Ga4P2SbAs (Cm), 1 + 1 superlattice
functional: GGA-PBEsol
E_f: -0.25 eV/atom